1. CSi15 (space group Amm2): PET-OMAD-S (machine-learned potential) wavenumber of the lowest-lying optical phonon at the Brillouin zone centre (negative if imaginary) 102.6 cm-1
2. CdTe3Zn2 (space group I-4m2), +3% shear strain between [001] and [110]: Stillinger-Weber (force field) wavenumber of the lowest-lying optical phonon at the Brillouin zone centre (negative if imaginary) 60.78 cm-1
3. FeMn2Ni (space group P4/mmm): MACE-MPA-0 (machine-learned potential) wavenumber of the lowest-lying optical phonon at the Brillouin zone centre (negative if imaginary) 155.9 cm-1
4. CdI2-type HfSe2, +2.25% shear strain between [11-20] and [0001]: PBE+D3(BJ) wavenumber of the lowest-lying optical phonon at the Brillouin zone centre (negative if imaginary) 95.93 cm-1
5. GeO4Si (space group Pmn21), +3% shear strain between [001] and [100]: CHGNet 0.3.0 (machine-learned potential) wavenumber of the lowest-lying optical phonon at the Brillouin zone centre (negative if imaginary) 155.4 cm-1
6. N2TaW (space group Pmm2), +1% biaxial strain in the (010) plane: PBE wavenumber of the lowest-lying optical phonon at the Brillouin zone centre (negative if imaginary) 122.8 cm-1
7. HfMoSi2 (space group Pmm2): SevenNet-l3i5 (machine-learned potential) (remark: doubtful: it relaxed to a cell whose proportions differ from the given one's by over 8%) wavenumber of the lowest-lying optical phonon at the Brillouin zone centre (negative if imaginary) 102.5 cm-1
8. O3PbSr (space group I4/mcm): SevenNet-0 (machine-learned potential) wavenumber of the lowest-lying optical phonon at the Brillouin zone centre (negative if imaginary) -124.4 cm-1
9. rutile GeO2 (space group P42/mnm), +1.5% biaxial strain in the (110) plane: rigid-ion Morse (force field) wavenumber of the lowest-lying optical phonon at the Brillouin zone centre (negative if imaginary) 203.0 cm-1
10. BaCaNb2O6 (space group Pmm2): MACE-MPA-0 (machine-learned potential) wavenumber of the lowest-lying optical phonon at the Brillouin zone centre (negative if imaginary) -85.19 cm-1
11. Bi3SbY4 (space group Pm-3m): MACE-MPA-0 (machine-learned potential) wavenumber of the lowest-lying optical phonon at the Brillouin zone centre (negative if imaginary) 45.39 cm-1
12. FV2 (space group Fmmm): PBEsol wavenumber of the lowest-lying optical phonon at the Brillouin zone centre (negative if imaginary) 160.5 cm-1
13. PbSe2Sn (space group R-3m), on the lattice of PbSnS2: PBE wavenumber of the lowest-lying optical phonon at the Brillouin zone centre (negative if imaginary) 72.02 cm-1
14. BP (space group P-6m2), +1% biaxial strain in the (0001) plane: GFN1-xTB (tight binding) wavenumber of the lowest-lying optical phonon at the Brillouin zone centre (negative if imaginary) -249.6 cm-1
15. Ge3Si (space group R-3m), +0.5% biaxial strain in the (0001) plane: PET-MAD-S 1.6 (machine-learned potential) wavenumber of the lowest-lying optical phonon at the Brillouin zone centre (negative if imaginary) 53.20 cm-1
16. Mo2N4WZr (space group P-3m1): SevenNet-l3i5 (machine-learned potential) wavenumber of the lowest-lying optical phonon at the Brillouin zone centre (negative if imaginary) 60.95 cm-1